| Compound | Space group | System | Theory | Remark | Result |
|---|---|---|---|---|---|
| NiSi(010) (clean surface, Pnma indexing, b = shortest axis) | - | Cl atom (in Cl2HSi; bonded to Si, and to Ni of the surface) of reacted SiHCl3 (split into Cl2HSi (on Ni and Si) and Cl (on Si)), coverage 0.89 per nm² | PBEsol ΔSCF on r²SCAN+rVV10 geometries | its lab check passed, but had no case like this; the thin slab distorts; the surface is metastable, as it has a lower form; other products may be lower | core-level Cl 2p3/2 binding energy (from the Fermi level, calibrated to one measured line) 199.56 eV |
| romarchite (stannous oxide) | - | interstitial K (Kᵢ) | HSE06 + a hydrogenic model with r²SCAN's band mass | an unsure finite-size correction; a lower state may be missing; this method missed its lab check | transition level above valence band (+1/0) 0.33 eV; transition level below conduction band (+1/0) 0.01 eV |
| gas-phase reaction Pt(MeCp)Me3 + HF → Pt(MeCp)Me2F + CH4 | - | - | CCSD(T)//PBE0-D3(BJ) | not checked against measurements; the barrier from the reactants' complex may be much higher | activation enthalpy at 298 K (one step, from separated reactants) 158.6 kJ/mol |
| bare monoclinic HfO2(-111) | - | one impact of a neutral 35 eV Ar atom, incident along the normal, aimed at a point 0.1 Å from the middle of the widest gap between the top atoms, on a line that passes 0.30 Å from O 2.0 Å below the top and 1.78 Å from Hf 1.5 Å below the top, slab at 0 K, depths below the host's highest atom, negative above it | r²SCAN molecular dynamics | one trajectory, not a mean | distance from the projectile to its nearest atom (at 1 fs) 3.46 Å; distance from the projectile to its nearest atom (at 6 fs) 3.01 Å; distance from the projectile to its nearest atom (at 11 fs) 2.65 Å; distance from the projectile to its nearest atom (at 16.1 fs) 2.42 Å; distance from the projectile to its nearest atom (at 21.3 fs) 1.99 Å; distance from the projectile to its nearest atom (at 27.4 fs) 1.57 Å |
| gaseous As(OEt) | - | name: ethoxoarsenic | r²SCAN-D4//ωB97X-D3(BJ) | not checked against measurements | vertical ionization energy 8.17 eV; adiabatic ionization energy 7.87 eV; vertical electron affinity 0.72 eV; adiabatic electron affinity 0.85 eV; anion vertical detachment energy 0.93 eV |
| bare C54-TiSi2(001) | - | reaction Hf(NMe2)4 → C8H23HfN4* + H* (by C-H scission; Hf(NMe2)4 = tetrakis(dimethylamido)hafnium) at a full inhibitor layer of trimethoxy(propyl)silane (bound by Si(nPr)(OMe)3 → SiC5H13O2* + CH3O*; 1.3 per nm²), 1.57 nm² cell, gas at 10 Pa | transition-state theory on optB88-vdW//r²SCAN+rVV10 | not checked against measurements; an unconfirmed saddle; the slab has a lower form; with estimated vibrations | Arrhenius activation energy of the reaction from the adsorbed state (250 °C) 1.00 eV; log10 of the rate constant of the reaction from the adsorbed state in s⁻¹ (250 °C) -1.5; log10 of the reverse rate constant in s⁻¹ (250 °C) 9.9; log10 of the reaction probability per collision (250 °C) -11.8 |
| hydroxylated α-Al₂O₃(0001) slab bearing 15.3 bridging OH per square nanometer of surface | - | band of the umbrella of CH3 bonded to Si (2 modes per cell) at the reacting site after the step O-H* + SiMe2(NMe2)2 → O-SiMe2(NMe2)* + HNMe2, 1.4 nm² cell | rev-vdW-DF2 | such values missed their lab check in r2SCAN+rVV10; the product may have lower forms | harmonic wavenumber (intensity-weighted mean) 1218 cm-1 |
| β-Si₃N₄ (0001) surface with NH₂ and NH densities of 6.0 and 6.0 nm⁻², respectively | - | reaction N-H* + Ta(NMe2)5 → N-Ta(NMe2)4* + HNMe2 (first ligand exchange), 1.50 nm² cell | HSE06-D3(BJ)//r²SCAN+rVV10 | r2SCAN+rVV10 missed its lab check on barriers | activation barrier (from the adsorbed state) 1.61 eV; transition-state energy (relative to the separated reactants) 0.81 eV; reverse barrier (from the adsorbed products) 0.51 eV |
| polar Pca2₁ HfO₂ containing Sr on 3.12% of cation sites together with compensating O-site vacancies on 1.56% of O sites | - | (111) film at +1% biaxial strain, one quasi-random Hf31SrO63 cell, lowest unconstrained path found for polarization reversal in 32 formula units | HSE06 on r²SCAN+rVV10 geometries | - | computed band gap (at the transition state) 6.03 eV |
| Ge_S in free-standing monolayer 2H-MoS₂ | - | - | dielectric-dependent range-separated hybrid r²SCAN | such values missed their lab check | transition level above valence band (+1/0) 0.48 eV; transition level below conduction band (+1/0) 2.28 eV; transition level relative to the vacuum level (+1/0) -6.18 eV; transition level above valence band (0/-1) 1.63 eV; transition level below conduction band (0/-1) 1.12 eV; transition level relative to the vacuum level (0/-1) -5.03 eV |
| gas-phase dissociation SiH2(NEt2)⁻ → SiH(NEt2)⁻ + H | - | - | ωB97M-V//ωB97X-D3(BJ) | not checked against measurements | dissociation energy at 0 K 3.20 eV |
| H-terminated Si(001)-(2×1) | - | reaction SiCl2(g) + H* → SiHCl2* (insertion in a surface bond) at a surface Si atom, 2.36 nm² cell | transition-state theory on r²SCAN+rVV10 | not checked against measurements | log10 of the rate constant of crossing the barrier in s⁻¹ (from the adsorbed state, 800 °C) 9.8; log10 of the rate constant of crossing the barrier in s⁻¹ (from the adsorbed state, 1000 °C) 10.2 |
| tantalum monoarsenide | #109 | unsupported (001) film with a thickness of 0.59 nm, made, 4 atomic layers, unlike faces with the top one Ta-terminated, 300 K, current along the less conductive in-plane <100> axis | RPBE on rescaled r²SCAN geometries | not checked against measurements | ballistic conductance per width (Fermi level shifted by -0.2 eV) 4.54 G₀/nm; ballistic conductance per width (Fermi level shifted by -0.1 eV) 3.73 G₀/nm; ballistic conductance per width (Fermi level shifted by +0.1 eV) 3.16 G₀/nm; ballistic conductance per width (Fermi level shifted by +0.2 eV) 3.46 G₀/nm |
| the gas-phase dissociative electron attachment e⁻ + Ru(CO)3(CNMe) → Ru(CO)3 + CNMe⁻ (as loosely held pieces) | - | CNMe: methyl isocyanide | ωB97M-V//ωB97X-D3(BJ) | not checked against measurements | thermochemical threshold energy at 0 K 2.11 eV |
| one Ta atom on free-standing pristine monolayer 1H-MoTe2 | - | - | RPBE on r²SCAN+rVV10 geometries | the same calculation in r2SCAN+rVV10 missed its lab check; the top is a crossing of two electronic states | energy relative to the free atom (at the transition state for passing through) -1.30 eV |
| the gas-phase reaction GaHI2 → GaHI + I | - | - | a collision-limit estimate on PBE0-D3(BJ) | not checked against measurements | log10 of an upper bound on the high-pressure rate constant in s⁻¹ (200 °C) -15.2; log10 of an upper bound on the high-pressure rate constant in s⁻¹ (300 °C) -9.7; log10 of an upper bound on the high-pressure rate constant in s⁻¹ (400 °C) -5.8 |
| amorphous InGaZnO4 of low density (4.75 g/cm³) | - | In atom (neighbours O at 2.03, 2.10, 2.15 and 2.23 Å; H at 1.83 Å; nearest metal Ga at 2.96 Å; 1.83 Å from the defect) at an O vacancy holding one H (charge +1; as H on metal; the missing O was bonded to 3 In; nearest metals In at 1.9 Å, In at 2.1 Å, In at 2.1 Å, Zn at 3.2 Å and Zn at 3.4 Å) | r²SCAN ΔSCF | not checked against measurements; a learned potential made the glass; without the cell's charged background, about 0.2 eV higher per unit of positive charge | core-level In 3d binding-energy shift (relative to its element's mean in the defect-free film) -0.06 eV |
| interstitial H in amorphous In-Ga-Zn oxide (In:Ga:Zn = 10:1:1) | - | charge -1, as a hydroxyl whose O is bonded to In at 2.11 Å, In at 2.14 Å, with the next O 1.96 Å from H | r2SCAN | a learned potential made the glass; this method's wavenumbers just missed their lab check | harmonic O-H stretch wavenumber 3389 cm-1; O-H bond length 0.983 Å; Bader charge of H 0.61 e |
| TiCl₄ adsorbed on the clean Ni(111) surface | - | coverage 1.20 per nm², intact | r²SCAN+rVV10 | at best metastable, as a reacted form is lower in r2SCAN+rVV10 | net Bader charge on the adsorbate -0.67 e; work function change on adsorption -0.15 eV; magnitude of the adsorbate's Hirshfeld spin moment 0.01 μB |
| nickel disilicide | #225 | unsupported (110) film with a thickness of 0.76 nm, made, 4 atomic layers, 300 K, current along [001] | PBEsol on rescaled r²SCAN geometries | not checked against measurements | ballistic conductance per width 5.53 G₀/nm; ballistic conductance per cross-sectional area 0.562 ×10¹⁵ S/m²; ratio to the bulk's ballistic conductance per area 1.02; ratio to the bulk's conductivity (at the same constant relaxation time) 0.817 |
| Ti-O bond breaking by HF₂⁻(aq) in TiO₂ modeled as a TiF₃-OTi(OH)₃ cluster | - | 3 further explicit waters, etchant at 1 mol/L, a path on which the metal first binds the new group | LC-ωPBE-D3(BJ)/SMD//B3LYP-D4 | this method missed its lab check; includes the metal's uptake of water; the metal may hold too few waters; forms with a further bridge, which can be much lower, were left out | Gibbs energy of the reactant complex relative to the separated reactants (25 °C) -21.8 kJ/mol; Gibbs energy of the first transition state relative to the separated reactants (Ti-F forms and H transfer, 25 °C) 0.5 kJ/mol; Gibbs energy of the first intermediate relative to the separated reactants (with the bond whole and a new group other than water on the metal, 25 °C) -38.4 kJ/mol; Gibbs energy of the second transition state relative to the separated reactants (Ti-F forms and H transfer, 25 °C) -18.1 kJ/mol; Gibbs energy of the second intermediate relative to the separated reactants (with the bond whole and a new group other than water on the metal, 25 °C) -55.6 kJ/mol; Gibbs energy of the third transition state relative to the separated reactants (H transfer, 25 °C) -49.2 kJ/mol |
| titanium mononitride | #225 | interstitial He (Heᵢ), most stable site, He next to 4 N and 4 Ti | r2SCAN | - | Bader charge of He -0.11 e; Bader volume of He 3.1 Å³ |
| surface reaction CH₂CH_ads → CH₂C_ads + H_ads on CoSi(100), Co/Si termination | - | - | RPBE//rev-vdW-DF2 | not checked against measurements | reaction energy (each species adsorbed separately) 0.90 eV |
| α-gallia | #167 | Fe atom occupying a Ga lattice site (Fe_{Ga}) | DD-RSH-CAM | less sure for a partly filled d or f shell; a charge may not be stable; the carriers may be the host's own; the host's gap may be too wide; this method missed its lab check | transition level above valence band (+3/+2) 1.02 eV; transition level below conduction band (+3/+2) 4.88 eV |
| Ga at the Σ9 (221)[1-10] symmetric tilt grain boundary in fcc Al | - | one solute atom per 0.96 nm² | r2SCAN | only its sign was checked against measurements | Rice-Wang change in the work of separation per solute atom (negative if embrittling) (solute at its most stable site on either fracture surface) -0.20 eV; change in the work of separation per area (solute at its most stable site on either fracture surface) -0.03 J/m² |
| gas-phase reaction InH3 + H2O → InH2(OH) + H2 | - | - | CCSD(T)//PBE0-D3(BJ) | not checked against measurements | reaction enthalpy at 298 K -29.3 kJ/mol |
| W (110), bare | - | SiH3(NSi2H6) adsorbed on a full inhibitor layer of (dimethylamino)trimethylsilane (bound by SiMe3(NMe2) → SiC5H14N* + ½ H2; 2.0 per nm²), less one molecule per cell,, 1.48 nm² cell | transition-state theory on rev-vdW-DF2//r²SCAN+rVV10 | not checked against measurements; with estimated vibrations | Arrhenius activation energy of molecular desorption (250 °C) 6.12 eV; log10 of the rate constant of molecular desorption in s⁻¹ (150 °C) -51.3; log10 of the rate constant of molecular desorption in s⁻¹ (250 °C) -37.4; log10 of the rate constant of molecular desorption in s⁻¹ (350 °C) -27.9 |
| amorphous In-Ga-Zn oxide (In:Ga:Zn = 3:2:1) | - | O atom (bonded to 2 In and 1 Zn; 2.91 Å from the defect) at interstitial H (charge -1; as H on metal; nearest metals In at 1.7 Å, Zn at 2.8 Å, In at 3.1 Å, Ga at 3.2 Å and Ga at 3.2 Å) | LAK on r²SCAN geometries | such values missed their lab check; a learned potential made the glass; usually not the lowest form at this charge; the sign means little, as η is near 1 | quadrupole coupling C_Q of ¹⁷O 4.14 MHz |
| solid Co(C13H14) (C13H14 has SMILES c1c[cH-]c(CCCc2ccc[cH-]2)c1) | - | molecular crystal, space group Pc, 2 formula units per primitive cell | rev-vdW-DF2 | this method missed its lab check on differences between like compounds; this functional's sublimation energies depend on the pseudopotentials | static sublimation energy (no vibrations) 102.6 kJ/mol; sublimation enthalpy at 298 K (estimated as the static energy minus 2RT) 97.6 kJ/mol; energy to separate the crystal into unrelaxed molecules 103.0 kJ/mol; energy change of a free molecule on relaxing from its shape in the crystal -0.4 kJ/mol |
| Langmuir–Hinshelwood reaction of Ta(CH₃O)₃N* with H* yielding Ta(CH₃O)₂N* and CH₃OH* on N-terminated epsilon-TaN(10-11) | - | - | harmonic transition-state theory on RPBE//rev-vdW-DF2 | the saddle is only one stage's, and another may be higher; DFT didn't follow the whole path | log10 of the forward rate constant in s⁻¹ (200 °C, per site at unit coverages) -9.4; log10 of the forward rate constant in s⁻¹ (300 °C, per site at unit coverages) -5.5; log10 of the forward rate constant in s⁻¹ (400 °C, per site at unit coverages) -2.7; log10 of the backward rate constant in s⁻¹ (300 °C, per site at unit coverages) 2.8 |
| electron-induced cleavage of a free Y(OH)₃ molecule into neutral Y(OH)₂, the OH⁺ fragment ion and 2 outgoing electrons | - | - | PBE0-D3(BJ)//ωB97X-D3(BJ) | not checked against measurements | thermochemical threshold energy at 0 K 18.05 eV |
| gas-phase AlCl₃ + AlI₃ ligand-exchange product complex before dissociation into AlCl₂I and AlClI₂ | - | singlet | ωB97X-D3(BJ) | - | entropy at 298 K and 1 bar relative to the separated reactants -166.7 J/(mol K); Cl-Al distance (additional bond between the two reactants) 2.27 Å; Cl-Al Mayer bond order (additional bond between the two reactants) 0.69; total Hirshfeld charge on the first reactant's atoms 0.09 e |